- GaAs, Pd_Ga center, charge -1, spin 1, about C3v symmetry, nucleus: As with 4 Ga at 2.44 to 2.45 Å, 6.25 Å from the atom with the most spin, mean of 3 alike: HSE06 (remark: the ground state is unsure; sensitive to the k-mesh; the isotropic part lacks core polarization; in a test radical the isotropic part was over 25% off the all-electron value) ⁷⁵As isotropic hfcc 9.67 MHz, ⁷⁵As anisotropic HFCC (A∥ − A_iso)/2 2.42 MHz